First-principles data

When Hg3SO4 in P2/c is calculated with HSE06, the calculated E_gap is 2.05 eV.
When Sc2HfHg3C2 in P-3m1 is calculated with r²SCAN+rVV10, the calculated E_gap is 0.00 eV.
We ran r2SCAN on barium tetrafluoroborate in No. 12 and found that its calculated E_gap is 9.16 eV.
When Tl2SrS2 in R-3m is calculated with HSE06, the calculated E_gap is 2.13 eV.
Measurements on LaAlO3 (amorphous) find a band gap of 5.6 eV. We ran r2SCAN on lanthanum aluminate in No. 74 and found that its calculated E_gap is 4.23 eV.
We ran DD-RSH-CAM with spin-orbit coupling on rubidium thiocyanate in No. 8 and found that its calculated E_gap is 7.30 eV.
We ran HSE06 on matlockite-type lead fluorobromide and found that its calculated E_gap is 3.56 eV.
When ordered Sn0.5Ge0.5Te in No. 166 is calculated with HSE06+D3, the calculated E_gap is 0.23 eV.